DFT results

[r2SCAN meta-GGA] YScZn2Sn2 (space group P63/mmc): electrons per atom (filled shells, Sn 5s) = 1.5, band centre from the Fermi level (filled shells, Sn 5s) = -8.07 eV, electrons per atom (filled shells, Sn 5p) = 3.6, band centre from the Fermi level (filled shells, Sn 5p) = -2.78 eV
[r2SCAN meta-GGA] HfZn4 (space group Imma): field gradient Vzz (Hf) = -12.2 ×10²¹ V/m², field gradient's asymmetry (Hf) = 0.05, quadrupole coupling size (Hf) = 998 MHz, highest NQR line (Hf) = 214 MHz
[r2SCAN meta-GGA] AlCo3Mn2 (space group Cmmm): magnetisation = 1.38 T, spin polarisation at Fermi level = 66 %
[r2SCAN meta-GGA] CrBaIO6 (space group P312): electron density of states mass = 1.0 m_e, effective density of conduction states at 300 K = 2.7e+19 per cm³, distance to the next conduction band of its spin = 0.61 eV, hole mass = 15 m_e, hole density of states mass = 15 m_e, effective density of valence states at 300 K = 1.5e+21 per cm³
[r2SCAN meta-GGA] Cu2UO10P2 (space group C2/m): sizes of spin moments (with spin-orbit coupling, Cu) = 0.71 μB
[r2SCAN meta-GGA] V2Ca4O9 (space group P-3c1): electron effective mass = 13.00 electron masses
[r2SCAN+rVV10] Bi12Ir4Sr (space group Im-3): permittivity at 633 nm (ε1) = 5.6, permittivity at 633 nm (ε2) = 33
[r2SCAN+rVV10] HgZn2Cl6 (space group C2/c): mean Bader basin volume (Hg) = 21.3 Å³, mean Bader basin volume (Zn) = 12.4 Å³, mean Bader basin volume (Cl) = 29.6 Å³
[r2SCAN shifted to the HSE06 gap] Sn2ScCsF8 (space group P-1): refractive index at long wavelengths = 1.66, electronic permittivity = 2.75, refractive index at 589 nm = 1.70, birefringence at long wavelengths = 0.175, birefringence at 589 nm = 0.225, Abbe number = 21
[r2SCAN meta-GGA] Ga4Mg2La3 (space group C2/m): field gradient Vzz (Mg) = -1.00 ×10²¹ V/m², field gradient's asymmetry (Mg) = 0.87, quadrupole coupling size (Mg) = 4.80 MHz, highest NQR line (Mg) = 1.30 MHz
[r2SCAN meta-GGA] Al3Pd4Mg2 (space group C2/m): unscreened plasma energy of free electrons = 6.21 eV, least unscreened plasma energy over polarisations = 5.70 eV, lowest plasmon = 15.17 eV, plasmonic quality −ε1/ε2 at 633 nm = 1.3, sunlight absorbed by an opaque piece = 30 %, daylight through a 10 nm film = 46 %
[r2SCAN meta-GGA] Fe4VTi5 (space group P4/mmm): shear modulus = 98.5 GPa, Young's modulus = 249 GPa, Poisson ratio = 0.27, density = 6.42 g/cm³, hydrostatic bulk modulus = 177 GPa, universal anisotropy index = 0.23
[r2SCAN+U+rVV10] CsKMnI4 (space group P21/m): mean Bader charge (Cs) = 0.84 e, mean Bader charge (K) = 0.84 e, mean Bader charge (Mn) = 1.14 e, mean Bader charge (I) = -0.70 e
[r2SCAN+rVV10] RbInTe (space group Cmcm): band centre from the Fermi level (filled shells, Te 5s) = -11.17 eV, electrons per atom (filled shells, Te 5p) = 4.8, band centre from the Fermi level (filled shells, Te 5p) = -2.55 eV
[r2SCAN meta-GGA] V2WCr (space group Immm): mean Bader charge (V) = 0.52 e, mean Bader charge (W) = -0.90 e, mean Bader charge (Cr) = -0.14 e
[r2SCAN+rVV10] ThCuRbTe3 (space group Cmcm): field gradient Vzz (Rb) = -0.84 ×10²¹ V/m², field gradient's asymmetry (Rb) = 0.43, quadrupole coupling size (Rb) = 2.70 MHz, highest NQR line (Rb) = 1.39 MHz, field gradient Vzz (Cu) = -0.27 ×10²¹ V/m², field gradient's asymmetry (Cu) = 0.44